Simulation summary

We ran r²SCAN on BaPdGeSi2 (space group I4mm) and found that its min. optical phonon freq. at Γ (imag. as negative) is 111.1 1/cm.

When monoclinic Cd2PbSeTe2 (space group Cm, No. 8) is calculated with DFT-LDA (remark: doubtful: it relaxed to a cell whose proportions differ from the given one's by over 8%), the min. optical phonon freq. at Γ (imag. as negative) is 24.51 1/cm.